* Pb2MoO4 (lead molybdenum oxide) (#14): Boltzmann equation in r²SCAN+U (remark: without scattering by spins) ratio of the best direction's lattice thermal conductivity to the worst's at 300 K by the Boltzmann equation in r2SCAN+U 5.23, lattice thermal conductivity in its worst direction at 300 K by the Boltzmann equation in r2SCAN+U 1.43 W/(m K), mean lattice thermal conductivity in r2SCAN+U at 300 K 3.56 W/(m K)
* lutetium nickelate perovskite (#14): Boltzmann equation in r²SCAN+U (remark: without scattering by spins) ratio of the best direction's lattice thermal conductivity to the worst's at 300 K by the Boltzmann equation in r2SCAN+U 1.17, lattice thermal conductivity in its worst direction at 300 K by the Boltzmann equation in r2SCAN+U 5.83 W/(m K), mean lattice thermal conductivity in r2SCAN+U at 300 K 6.28 W/(m K)
* Mg30CoTiO32 (magnesium cobalt titanium oxide) (#123): Boltzmann equation in r²SCAN+U (remark: without scattering by spins) ratio of the best direction's lattice thermal conductivity to the worst's at 300 K by the Boltzmann equation in r2SCAN+U 1.05, lattice thermal conductivity in its worst direction at 300 K by the Boltzmann equation in r2SCAN+U 25.96 W/(m K), mean lattice thermal conductivity in r2SCAN+U at 300 K 26.4 W/(m K)
* trirutile V2WO6: Boltzmann equation in r²SCAN+U (remark: without scattering by spins) ratio of the best direction's lattice thermal conductivity to the worst's at 300 K by the Boltzmann equation in r2SCAN+U 1.41, lattice thermal conductivity in its worst direction at 300 K by the Boltzmann equation in r2SCAN+U 8.16 W/(m K), mean lattice thermal conductivity in r2SCAN+U at 300 K 10.41 W/(m K)
* CaNiSi2O6 clinopyroxene: Boltzmann equation in r²SCAN+U (remark: without scattering by spins) ratio of the best direction's lattice thermal conductivity to the worst's at 300 K by the Boltzmann equation in r2SCAN+U 1.76, lattice thermal conductivity in its worst direction at 300 K by the Boltzmann equation in r2SCAN+U 5.97 W/(m K), mean lattice thermal conductivity at 300 K by the Boltzmann equation in r2SCAN+U 7.77 W/(m K)
* columbite-type nickel metavanadate (#60): Boltzmann equation in r²SCAN+U (remark: without scattering by spins) ratio of the best direction's lattice thermal conductivity to the worst's at 300 K by the Boltzmann equation in r2SCAN+U 1.57, lattice thermal conductivity in its worst direction at 300 K by the Boltzmann equation in r2SCAN+U 4.91 W/(m K), mean lattice thermal conductivity at 300 K by the Boltzmann equation in r2SCAN+U 6.06 W/(m K), mean lattice thermal conductivity in r2SCAN+U at 300 K in grains of 20 nm 3.1 W/(m K)
* CaThV2O8 (calcium thorium vanadium oxide) (#15): Boltzmann equation in r²SCAN+U ratio of the best direction's lattice thermal conductivity to the worst's at 300 K by the Boltzmann equation in r2SCAN+U 1.29, lattice thermal conductivity in its worst direction at 300 K by the Boltzmann equation in r2SCAN+U 3.18 W/(m K), mean width of the phonons, as a share of their frequency, in r2SCAN+U at 300 K 2.3 %, mean lattice thermal conductivity in r2SCAN+U at 300 K 3.55 W/(m K)
* LiNiCr(PO4)2 (#7): Boltzmann equation in r²SCAN+U (remark: without scattering by spins) ratio of the best direction's lattice thermal conductivity to the worst's at 300 K by the Boltzmann equation in r2SCAN+U 1.26, lattice thermal conductivity in its worst direction at 300 K by the Boltzmann equation in r2SCAN+U 6.90 W/(m K), mean lattice thermal conductivity in r2SCAN+U at 300 K 7.70 W/(m K)
* SnV3O8 (tin vanadium oxide) (#1): Boltzmann equation in r²SCAN+U (remark: without scattering by spins) ratio of the best direction's lattice thermal conductivity to the worst's at 300 K by the Boltzmann equation in r2SCAN+U 1.40, lattice thermal conductivity in its worst direction at 300 K by the Boltzmann equation in r2SCAN+U 8.06 W/(m K), mean lattice thermal conductivity in r2SCAN+U at 300 K 10.15 W/(m K)
* Fe4O3F5 (#63): Boltzmann equation in r²SCAN+U (remark: without scattering by spins) ratio of the best direction's lattice thermal conductivity to the worst's at 300 K by the Boltzmann equation in r2SCAN+U 1.41, lattice thermal conductivity in its worst direction at 300 K by the Boltzmann equation in r2SCAN+U 5.82 W/(m K), mean lattice thermal conductivity at 300 K by the Boltzmann equation in r2SCAN+U 6.84 W/(m K), mean lattice thermal conductivity in r2SCAN+U at 300 K in grains of 50 nm 4.8 W/(m K)
* CuTi2O5 (C2/c): Boltzmann equation in r²SCAN+U (remark: without scattering by spins) ratio of the best direction's lattice thermal conductivity to the worst's at 300 K by the Boltzmann equation in r2SCAN+U 1.41, lattice thermal conductivity in its worst direction at 300 K by the Boltzmann equation in r2SCAN+U 4.77 W/(m K), mean lattice thermal conductivity at 300 K by the Boltzmann equation in r2SCAN+U 5.45 W/(m K)
* SmBiV2W2O12 (#7): Boltzmann equation in r²SCAN+U (remark: without scattering by spins) ratio of the best direction's lattice thermal conductivity to the worst's at 300 K by the Boltzmann equation in r2SCAN+U 1.57, lattice thermal conductivity in its worst direction at 300 K by the Boltzmann equation in r2SCAN+U 2.61 W/(m K), mean lattice thermal conductivity in r2SCAN+U at 300 K 3.28 W/(m K)
* Cu2Ge3O8 (#12): Boltzmann equation in r²SCAN+U (remark: without scattering by spins) ratio of the best direction's lattice thermal conductivity to the worst's at 300 K by the Boltzmann equation in r2SCAN+U 1.30, lattice thermal conductivity in its worst direction at 300 K by the Boltzmann equation in r2SCAN+U 9.51 W/(m K), mean lattice thermal conductivity in r2SCAN+U at 300 K 11.3 W/(m K)
* triclinic ferric vanadate (#2): Boltzmann equation in r²SCAN+U (remark: without scattering by spins) ratio of the best direction's lattice thermal conductivity to the worst's at 300 K by the Boltzmann equation in r2SCAN+U 1.16, lattice thermal conductivity in its worst direction at 300 K by the Boltzmann equation in r2SCAN+U 3.21 W/(m K), mean lattice thermal conductivity in r2SCAN+U at 300 K 3.50 W/(m K)
* MgNiO2 (magnesium nickel oxide) (#141): Boltzmann equation in r²SCAN+U (remark: without scattering by spins) ratio of the best direction's lattice thermal conductivity to the worst's at 300 K by the Boltzmann equation in r2SCAN+U 1.05, lattice thermal conductivity in its worst direction at 300 K by the Boltzmann equation in r2SCAN+U 35.75 W/(m K), mean lattice thermal conductivity at 300 K by the Boltzmann equation in r2SCAN+U 36.95 W/(m K), mean lattice thermal conductivity in r2SCAN+U at 300 K in grains of 20 nm 7.4 W/(m K)
* SrCuO2 (Cmcm): Boltzmann equation in r²SCAN+U (remark: without scattering by spins) ratio of the best direction's lattice thermal conductivity to the worst's at 300 K by the Boltzmann equation in r2SCAN+U 2.16, lattice thermal conductivity in its worst direction at 300 K by the Boltzmann equation in r2SCAN+U 5.23 W/(m K), mean lattice thermal conductivity at 300 K by the Boltzmann equation in r2SCAN+U 7.62 W/(m K), mean lattice thermal conductivity in r2SCAN+U at 300 K in grains of 20 nm 3.4 W/(m K)
* Mg2NiO3 (magnesium nickel oxide) (#12): Boltzmann equation in r²SCAN+U (remark: without scattering by spins) ratio of the best direction's lattice thermal conductivity to the worst's at 300 K by the Boltzmann equation in r2SCAN+U 1.20, lattice thermal conductivity in its worst direction at 300 K by the Boltzmann equation in r2SCAN+U 22.61 W/(m K), mean lattice thermal conductivity in r2SCAN+U at 300 K 24.24 W/(m K)
* Sr(VO)2(PO4)2 (#43): Boltzmann equation in r²SCAN+U (remark: without scattering by spins) ratio of the best direction's lattice thermal conductivity to the worst's at 300 K by the Boltzmann equation in r2SCAN+U 1.53, lattice thermal conductivity in its worst direction at 300 K by the Boltzmann equation in r2SCAN+U 3.59 W/(m K), mean lattice thermal conductivity in r2SCAN+U at 300 K 4.30 W/(m K)
* Cu2Sc2Ge4O13 (P21/m): Boltzmann equation in r²SCAN+U (remark: without scattering by spins) ratio of the best direction's lattice thermal conductivity to the worst's at 300 K by the Boltzmann equation in r2SCAN+U 1.30, lattice thermal conductivity in its worst direction at 300 K by the Boltzmann equation in r2SCAN+U 2.94 W/(m K), mean lattice thermal conductivity in r2SCAN+U at 300 K 3.30 W/(m K)
* CuGeO3 (R-3): Boltzmann equation in r²SCAN+U (remark: without scattering by spins) ratio of the best direction's lattice thermal conductivity to the worst's at 300 K by the Boltzmann equation in r2SCAN+U 1.25, lattice thermal conductivity in its worst direction at 300 K by the Boltzmann equation in r2SCAN+U 3.04 W/(m K), mean lattice thermal conductivity in r2SCAN+U at 300 K 3.30 W/(m K)
* Ca3Mo2O7 (calcium molybdenum oxide) (#9): Boltzmann equation in r²SCAN+U (remark: without scattering by spins) ratio of the best direction's lattice thermal conductivity to the worst's at 300 K by the Boltzmann equation in r2SCAN+U 1.30, lattice thermal conductivity in its worst direction at 300 K by the Boltzmann equation in r2SCAN+U 4.29 W/(m K), mean lattice thermal conductivity in r2SCAN+U at 300 K 4.97 W/(m K)
* Sr3LaAgMn2O9 (#143): Boltzmann equation in r²SCAN+U (remark: without scattering by spins) ratio of the best direction's lattice thermal conductivity to the worst's at 300 K by the Boltzmann equation in r2SCAN+U 1.45, lattice thermal conductivity in its worst direction at 300 K by the Boltzmann equation in r2SCAN+U 1.70 W/(m K), mean lattice thermal conductivity in r2SCAN+U at 300 K 1.96 W/(m K)
* SrCu2O3 (strontium copper oxide) (#65): Boltzmann equation in r²SCAN+U (remark: without scattering by spins) ratio of the best direction's lattice thermal conductivity to the worst's at 300 K by the Boltzmann equation in r2SCAN+U 2.75, lattice thermal conductivity in its worst direction at 300 K by the Boltzmann equation in r2SCAN+U 4.62 W/(m K), mean lattice thermal conductivity in r2SCAN+U at 300 K 8.60 W/(m K)
* Ni15Ti4O24 (P-3m1): Boltzmann equation in r²SCAN+U (remark: without scattering by spins) ratio of the best direction's lattice thermal conductivity to the worst's at 300 K by the Boltzmann equation in r2SCAN+U 1.08, lattice thermal conductivity in its worst direction at 300 K by the Boltzmann equation in r2SCAN+U 14.69 W/(m K), mean lattice thermal conductivity at 300 K by the Boltzmann equation in r2SCAN+U 15.43 W/(m K)
* WMo2O6 (tungsten molybdenum oxide) (#136): Boltzmann equation in r²SCAN+U (remark: without scattering by spins) ratio of the best direction's lattice thermal conductivity to the worst's at 300 K by the Boltzmann equation in r2SCAN+U 1.12, lattice thermal conductivity in its worst direction at 300 K by the Boltzmann equation in r2SCAN+U 24.01 W/(m K), mean lattice thermal conductivity in r2SCAN+U at 300 K 25.9 W/(m K)
* gamma-CoV2O6 (P-1): Boltzmann equation in r²SCAN+U (remark: without scattering by spins) ratio of the best direction's lattice thermal conductivity to the worst's at 300 K by the Boltzmann equation in r2SCAN+U 1.48, lattice thermal conductivity in its worst direction at 300 K by the Boltzmann equation in r2SCAN+U 3.74 W/(m K), mean lattice thermal conductivity in r2SCAN+U at 300 K 4.68 W/(m K)
* molybdenum sesquioxide (#167): Boltzmann equation in r²SCAN+U (remark: without scattering by spins) ratio of the best direction's lattice thermal conductivity to the worst's at 300 K by the Boltzmann equation in r2SCAN+U 1.66, lattice thermal conductivity in its worst direction at 300 K by the Boltzmann equation in r2SCAN+U 23.68 W/(m K), mean lattice thermal conductivity in r2SCAN+U at 300 K 28.88 W/(m K)
* Cu3O2(BO3) (#14): Boltzmann equation in r²SCAN+U (remark: without scattering by spins) ratio of the best direction's lattice thermal conductivity to the worst's at 300 K by the Boltzmann equation in r2SCAN+U 1.60, lattice thermal conductivity in its worst direction at 300 K by the Boltzmann equation in r2SCAN+U 3.71 W/(m K), mean lattice thermal conductivity in r2SCAN+U at 300 K 4.90 W/(m K)
* MgNi2O3 (Immm): Boltzmann equation in r²SCAN+U (remark: without scattering by spins) ratio of the best direction's lattice thermal conductivity to the worst's at 300 K by the Boltzmann equation in r2SCAN+U 1.17, lattice thermal conductivity in its worst direction at 300 K by the Boltzmann equation in r2SCAN+U 32.53 W/(m K), mean lattice thermal conductivity in r2SCAN+U at 300 K 35.23 W/(m K)
* SmMoO3 (samarium molybdenum oxide) (#63): Boltzmann equation in r²SCAN+U (remark: without scattering by spins) ratio of the best direction's lattice thermal conductivity to the worst's at 300 K by the Boltzmann equation in r2SCAN+U 1.39, lattice thermal conductivity in its worst direction at 300 K by the Boltzmann equation in r2SCAN+U 10.57 W/(m K), mean lattice thermal conductivity in r2SCAN+U at 300 K 12.4 W/(m K)
* CdZn3Ni4Pd2Pt2O16 (#5): Boltzmann equation in r²SCAN+U (remark: without scattering by spins) ratio of the best direction's lattice thermal conductivity to the worst's at 300 K by the Boltzmann equation in r2SCAN+U 1.09, lattice thermal conductivity in its worst direction at 300 K by the Boltzmann equation in r2SCAN+U 16.08 W/(m K), mean lattice thermal conductivity at 300 K by the Boltzmann equation in r2SCAN+U 16.96 W/(m K), mean lattice thermal conductivity in r2SCAN+U at 300 K in grains of 50 nm 4.4 W/(m K)
* NdCr19O48 (neodymium chromium oxide) (#146): Boltzmann equation in r²SCAN+U (remark: without scattering by spins) ratio of the best direction's lattice thermal conductivity to the worst's at 300 K by the Boltzmann equation in r2SCAN+U 1.05, lattice thermal conductivity in its worst direction at 300 K by the Boltzmann equation in r2SCAN+U 0.75 W/(m K), mean lattice thermal conductivity at 300 K by the Boltzmann equation in r2SCAN+U 0.77 W/(m K)